At the r2SCAN+rVV10 with spin–orbit coupling level, Cl_S defect in a free-standing GaS monolayer (remark: such values missed their lab check) shows a transition level above valence band (+1/0) of 1.84 eV, a transition level below conduction band (+1/0) of 0.96 eV, a transition level relative to the vacuum level (+1/0) of -4.65 eV, a transition level above valence band (0/-1) of 2.09 eV, a transition level below conduction band (0/-1) of 0.71 eV and a transition level relative to the vacuum level (0/-1) of -4.40 eV.
At the HSE06 level, a substitutional Be impurity in carbon (Fd-3m, No. 227) (spin state with total moment 2 μB for defect charge 0 and 1 μB for defect charge -1) (remark: the spin is unsure; such values missed their lab check) shows a relaxation energy (charge 0, from the geometry of charge -1) of 0.26 eV, a Huang Rhys factor (charge 0, from the geometry of charge -1) of 2.5, an effective phonon energy (charge 0, along the 0/-1 configuration coordinate) of 105 meV, a relaxation energy (charge -1, from the geometry of charge 0) of 0.23 eV, a Huang Rhys factor (charge -1, from the geometry of charge 0) of 1.9 and an effective phonon energy (charge -1, along the 0/-1 configuration coordinate) of 120 meV.
According to a collision-limit estimate on CCSD(T)//PBE0-D3(BJ), the gas-phase reaction Bi(NMe2) → Bi + NMe2 (remark: not checked against measurements; a ground state's spin is unsure) has a log10 of an upper bound on the high-pressure rate constant in s⁻¹ (200 °C) of 0.4, a log10 of an upper bound on the high-pressure rate constant in s⁻¹ (300 °C) of 3.1 and a log10 of an upper bound on the high-pressure rate constant in s⁻¹ (400 °C) of 4.9.
According to r2SCAN-D4//ωB97X-D3(BJ), the reaction PCl2Br(g) → PCl2(g) + Br(g) (remark: not checked against measurements) has a bond dissociation energy at 0 K of 2.62 eV.
At the r2SCAN with half a core hole level, the O atom (of those within 4 Å) whose 1s level changes most at an O vacancy (charge 0) in amorphous oxide with a metal composition of In:Ga:Zn = 2:1:1 (remark: such values missed their lab check; a learned potential made the glass; some sites may ionize in a larger cell; some sites include a lasting rearrangement of the glass) shows an onset of the O K-edge absorption (where the cross-section reaches 0.25 Mb, with 1 eV broadening, calibrated to ZnO's measured peak, mean over 16 sites) of 531.22 eV, an onset of the O K-edge absorption (where the cross-section reaches 0.25 Mb, with 1 eV broadening, calibrated to ZnO's measured peak, lowest of 16 sites) of 530.36 eV, an onset of the O K-edge absorption (where the cross-section reaches 0.25 Mb, with 1 eV broadening, calibrated to ZnO's measured peak, highest of 16 sites) of 531.93 eV, a scatter (1σ) of the onset of the O K-edge absorption (over 16 sites) of 0.41 eV, an onset of the O K-edge absorption (where the cross-section reaches 0.25 Mb, with 1 eV broadening, calibrated to ZnO's measured peak, mean over the 3 sites where it's bonded to 2 In and 1 Ga) of 531.41 eV and an onset of the O K-edge absorption (where the cross-section reaches 0.25 Mb, with 1 eV broadening, calibrated to ZnO's measured peak, mean over the 4 sites where it's bonded to 2 In and 1 Zn) of 530.75 eV.
According to transition-state theory on ωB97M-V//r2SCAN+rVV10, the reaction [C5H13O2Si]* + Mo(cht)(CO)3 → [C5H13O2Si]Mo(cht)(CO)2* + CO (Mo(cht)(CO)3 = tricarbonyl(cycloheptatriene)molybdenum) at a full inhibitor layer of trimethoxy(propyl)silane (bound by Si(nPr)(OMe)3 + H* → SiC5H13O2* + CH4O; 2.8 per nm²) on amorphous SiO2 with 4.1 OH per 100 Å² of surface (at a gas pressure of 10 Pa, in a 1.45 nm² simulation cell) (remark: not checked against measurements; an unconfirmed saddle; one patch of a glass that a learned potential made; the slab has a lower form; with estimated vibrations) has a log10 of the net rate per site in s⁻¹, ignoring competing reactions (150 °C) of -13.4, a log10 of the net rate per site in s⁻¹, ignoring competing reactions (250 °C) of -11.1 and a log10 of the net rate per site in s⁻¹, ignoring competing reactions (350 °C) of -9.5.
According to transition-state theory on ωB97M-V//r2SCAN+rVV10, the reaction Al(CH3)3(g) + H* → Al(CH3)2* + CH4(g) (exchange with a surface group; the molecule's C atom bonds to the surface group's H atom, and the rest of the molecule stays on the surface) at a surface P atom on H-covered In0.5Ga0.5P(001)-2×2 (one H on each dimer, 1.28 nm² cell) (remark: not checked against measurements; one random arrangement of the alloy) has a log10 of the rate of crossing the barrier in s⁻¹ (from the gas at 1 Torr, per free site, 400 °C) of 0.4, a log10 of the rate of crossing the barrier in s⁻¹ (from the gas at 1 Torr, per free site, 550 °C) of 0.5, a log10 of the rate of crossing the barrier in s⁻¹ (from the gas at 1 Torr, per free site, 700 °C) of 0.6, a log10 of the rate constant of crossing the barrier in s⁻¹ (from the adsorbed state, 400 °C) of 4.9, a log10 of the rate constant of crossing the barrier in s⁻¹ (from the adsorbed state, 550 °C) of 6.5 and a log10 of the rate constant of crossing the barrier in s⁻¹ (from the adsorbed state, 700 °C) of 7.5.
At the B2GP-PLYP-D3(BJ)//ωB97X-D3(BJ) level, the gas-phase dissociative electron attachment e⁻ + InCl2(OtBu) → InCl(OtBu) + Cl⁻ (remark: not checked against measurements) shows a thermochemical threshold energy at 0 K of 0.16 eV.